Computed values

When the neutral Mo_W defect in MoWN2 (space group P3m1) (36-atom cell, from the pure elements) is calculated with PET-OMat-S (machine-learned potential), the formation enthalpy is -0.20 eV.

When the neutral Ge_Te defect (next to 6 Ge) in ScGe2SbTe5 (space group P3m1) (36-atom cell, from the pure elements) is calculated with rev-vdW-DF2, the formation enthalpy is 1.62 eV.

We ran GGA-PBEsol on a neutral Y vacancy (site 2 of 2) in Y2TaNbO8 (space group C2) (24-atom cell, from the pure elements) and found that its formation enthalpy is 15.12 eV.

When the neutral Va_Si defect (site 2 of 5) in SnSi5C6 (space group P3m1) (48-atom cell, from the pure elements) is calculated with GGA-PBEsol, the formation enthalpy is 7.22 eV.

We ran MACE-MPA-0+D3(BJ) (machine-learned potential) on the neutral Ru_Al defect in Al2Ru (space group I4/mmm) (27-atom cell, Al-rich) and found that its formation enthalpy is 3.91 eV.

We ran PBE+D3(BJ) on a neutral Mo vacancy (next to 6 Te and 2 W) in W2Mo2SeTe7 (space group Pm) (24-atom cell, from the pure elements) and found that its formation enthalpy is 2.28 eV.

When a neutral H interstitial in TaSSe (space group P63mc) (24-atom cell, from the pure elements) is calculated with PBE+D3(BJ), the formation enthalpy is 0.43 eV.

We ran GGA-PBE on the neutral Va_O defect (next to 3 Ga) in Ga3ScO6 (space group Cm) (30-atom cell, from the pure elements) and found that its formation enthalpy is 3.95 eV.